Calculated properties

Q: What does r2SCAN give for Sr2ThO4 [Pbam]?
A: The formation energy from the elements is -3.48 eV per atom.

Q: What does r2SCAN give for La3Ir2Cu [Pnma]?
A: The formation energy from the elements is -0.62 eV per atom.

Task: estimate the PBE0 result for Sr3Mg8Mn(PO4)8 [P-3].
Answer: formation energy from the elements -2.78 eV per atom

Q: What does r²SCAN+rVV10 give for pyrochlore Sc2Ge2O7?
A: The formation energy from the elements is -2.85 eV per atom.

Q: What does r2SCAN give for VTc [Pm-3m]?
A: The formation energy from the elements is -0.45 eV per atom.

Task: estimate the r2SCAN result for MgIrIn4 [I4/mcm].
Answer: formation energy from the elements -0.25 eV per atom

Task: estimate the r²SCAN+U result for Li4Co3Mn(PO4)4 [Pm].
Answer: formation energy from the elements -2.34 eV per atom

Q: What does r2SCAN give for Ta3Ru5B2 [P4/mbm]?
A: The formation energy from the elements is -0.58 eV per atom.

Task: estimate the r²SCAN+U+rVV10 result for II-Ni4Nb2O9.
Answer: formation energy from the elements -2.06 eV per atom

Q: What does r²SCAN+rVV10 give for CsCuHfTe3 [P21/m]?
A: The formation energy from the elements is -0.93 eV per atom.

Task: estimate the r²SCAN+U+rVV10 result for CaMn(C3H2O4)2·4H2O [C2/c].
Answer: formation energy from the elements -1.22 eV per atom

Q: What does PBEsol give for Y2Rh3Sn5 [Cmc2_1]?
A: The formation energy from the elements is -0.76 eV per atom.

Task: estimate the r2SCAN result for Ag2MgSiTe4 [I-42m].
Answer: formation energy from the elements -0.33 eV per atom

Task: estimate the r2SCAN result for ordered Mg0.4Zn0.6 [R-3m].
Answer: formation energy from the elements -0.14 eV per atom

Q: What does r²SCANh give for Lu6In5RhO18 [Cm]?
A: The formation energy from the elements is -2.72 eV per atom.

Task: estimate the r²SCAN+rVV10 result for NaCuZrSe3 [Pnma].
Answer: formation energy from the elements -1.25 eV per atom

In experiments on TiO2 (I41/amd), the formation enthalpy is -939.7 kJ/mol, or -3.246 eV/atom (anatase, 298 K).
Task: estimate the r²SCAN+rVV10 result for anatase TiO2 [I41/amd].
Answer: formation energy from the elements -3.37 eV per atom

Q: What does r2SCAN give for Ba2SrWO6 [C2/m]?
A: The formation energy from the elements is -3.00 eV per atom.

Task: estimate the r2SCAN result for Na2NiO3 [C2/m].
Answer: formation energy from the elements -1.38 eV per atom

Task: estimate the r²SCAN+rVV10 result for BaYTl2 [P4/mmm].
Answer: formation energy from the elements -0.52 eV per atom

Task: estimate the r2SCAN result for Sc2NS [P6_3/mmc].
Answer: formation energy from the elements -2.12 eV per atom

Task: estimate the PBEsol result for Sc3SnC [Pm-3m].
Answer: formation energy from the elements -0.86 eV per atom

Q: What does r2SCAN give for Ag32O [Pm-3m] (no spin)?
A: The formation energy from the elements is 0.01 eV per atom.

Q: What does r2SCAN give for Y2PtS [Cmcm]?
A: The formation energy from the elements is -1.80 eV per atom.

Task: estimate the r²SCANh result for MgPtBi [F-43m].
Answer: formation energy from the elements -0.65 eV per atom

Q: What does r2SCAN give for Nb13Rh3 [Amm2]?
A: The formation energy from the elements is -0.20 eV per atom.

Q: What does LDA give for YbB12 [Fm-3m]?
A: The formation energy from the elements is -0.22 eV per atom.

Task: estimate the r2SCAN result for Ni6Zn5Al [C2/m].
Answer: formation energy from the elements -0.32 eV per atom

Q: What does PBEsol give for Ti4BeN2 [Cmcm]?
A: The formation energy from the elements is -1.27 eV per atom.

Q: What does r2SCAN give for ScHf4N5 [R-3m]?
A: The formation energy from the elements is -1.97 eV per atom.

Q: What does r²SCAN+rVV10 give for CsTmZnSe3 [Cmcm]?
A: The formation energy from the elements is -1.65 eV per atom.

Task: estimate the r2SCAN result for InGaTeSe [P-6m2].
Answer: formation energy from the elements -0.56 eV per atom